Simulation summary

According to rVV10, C8H26Al2N4 in P-1, no. 2 (remark: doubtful: the cell isn't fully relaxed) has a directional harmonic mean hole mass ⟨1/m_h*⟩⁻¹ of 3.117 m0. At the MS1 level, Al4As3Sb in P-4m2 shows a directional harmonic mean hole mass ⟨1/m_h*⟩⁻¹ of 0.272 m0. At the DFT-r2SCAN level, VTlF8 in Amm2, no. 38 (under uniaxial strain of +1% in the [001] direction) (remark: doubtful) shows a directional harmonic mean hole mass ⟨1/m_h*⟩⁻¹ of 0.880 m0. At the LMBJ level, beta-SnS in Cmcm (+2% biaxial strain in the (010) plane, other dimensions held) shows a directional harmonic mean hole mass ⟨1/m_h*⟩⁻¹ of 0.192 m0. Experimentally, unstrained SnS (orthorhombic, Pnma) has a hole mass of 0.95 m_e (density-of-states). At the DFT-HSE06 level, ZnSiO3 in Amm2 (remark: doubtful) shows a directional harmonic mean hole mass ⟨1/m_h*⟩⁻¹ of 1.787 m0. At the M11-L level, GaKGeO4 in I-4, no. 82 (remark: doubtful) shows a directional harmonic mean hole mass ⟨1/m_h*⟩⁻¹ of 4.377 m0. At the DFT-r2SCAN level, ZnLi2Si in F-43m, no. 216 shows a directional harmonic mean hole mass ⟨1/m_h*⟩⁻¹ of 0.124 m0. According to TASK, CO2-III in Cmce (at 6 GPa) has a directional harmonic mean hole mass ⟨1/m_h*⟩⁻¹ of 2.281 m0.